rhombohedral Cs$_{3}$Y$_{3}$PuO$_{8}$ [R-3m] was studied in HSE, where its calculated least direct gap equals 3.20 eV.
Within HSE, rhombohedral RbRhS$_{2}$ [R-3m] is found to have a calculated least direct gap of 2.38 eV and a calculated band gap with spin-orbit coupling of 2.18 eV.